rev-vdW-DF2 gives rhombohedral Bi3Te4 (R-3m) (remark: doubtful) a density of states within about 0.2 eV of the Fermi energy of 0.513 states/eV per atom.

HISS gives Ni-site Al (Al_Ni) in orthorhombic NiSi2Zr (Cmcm) (substituted fraction x = 1/8) a density of states within about 0.4 eV of the Fermi energy of 0.248 states/eV per atom.

LDA predicts that a neutral Ag vacancy defect (Vac_Ag) (site 1 of 2) in monoclinic Ag2GeIn2Se6 (Cc) (simulation box of 44 atoms) has a computed largest spacing between adjacent energy levels near the Fermi level of 0.460 eV and a computed HOMO-LUMO gap of 0.000 eV. In experiments on undoped Ag2GeIn2Se6 (Cc), the optical gap is 1.55 eV (single crystal, 300 K).

GGA-PBEsol gives a neutral Ti-on-Pd antisite (next to 4 Pd and 8 Ti) in Ti2Pd3Ag (P4/mmm) (24-atom cell) a density of states within about 0.4 eV of the Fermi energy of 1.017 states/eV per atom.

PET-OMat-S (machine-learned potential) predicts that rhombohedral Ni2PtSn4 (R-3m) has a wavenumber of the lowest-lying optical phonon at the Brillouin zone centre (negative if imaginary) of 64.36 cm-1.

r²SCAN gives Ni-site Al (Al_Ni) (site 1 of 2) in triclinic Ni2P3Zr2 (P-1) (substituted fraction x = 1/8) a unit-cell parameter a of 3.649 Å, a b-axis length of 7.017 Å, a lattice parameter c of 8.915 Å, a ⟨d⟩ from the doped site to its 4 NNs of 2.324 Å and a relative change in volume per atom of 1.728 %.

MEAM (force field) predicts that the cubic V(001) surface (Fd-3m) (t_film = 4.6 Å) has a surface energy of 2.5 J/m². Measurements on V (bcc, Im-3m) find a mean surface energy of 2.5 J/m².

GGA-PBEsol gives a neutral Cu interstitial (Cu_i) in rhombohedral Ag4Cu3 (R3m) (28-atom simulation cell, Ag-rich chemical potentials) (remark: doubtful: the reference from which the result counts may be unsound) a formation energy of 1.8 eV.

SevenNet-l3i5 (machine-learned potential) gives tetragonal Co2GeSiV2 (P-4m2) a volume per atom of 14 A^3/atom.

MGGAC predicts that tetragonal Al4Ga2PdY (P4/mmm) has a computed energy gap of 0.0 eV.

r²SCAN predicts that Fe-site Mn (Mn_Fe) in trigonal Ba3Fe2NbO9 (P-3m1) (substituted fraction x = 1/4) has a unit-cell parameter a of 5.669 Å, a lattice parameter c of 6.960 Å, a ⟨d⟩ from the doped site to its 6 NNs of 1.961 Å and a relative change in volume per atom of -0.520 %.

GGA-PBEsol gives orthorhombic Ca2O3Pd (Immm) a volume per atom of 13 A^3/atom.

r²SCAN gives the (101) surface of Y3Rh2Sn (P4/mmm) (9.7 Å film) a WF of 3.2 eV.

GGA-PBEsol gives Li2BaSiSSe3 (Cm) a unit-cell parameter a of 8.153 Å, a b-axis length of 9.745 Å, a lattice parameter c of 6.247 Å, a mass density of 3.913 g/cm3, a ⟨d_NN⟩ of 2.424 Å and a lattice angle β of the conventional cell of 130.0 deg.

PET-OMat-S (machine-learned potential) gives the tetragonal Ag2SrZn2(100) surface (P4/nmm) (t_film = 4.5 Å) a surface energy of 0.6 J/m².

GGA-PBEsol predicts that Pd-site In (In_Pd) in hexagonal Pd2Sn3 (P63/mmc) (substituted fraction x = 1/12) (remark: doubtful) has a ΔE_sub of 1.6 eV.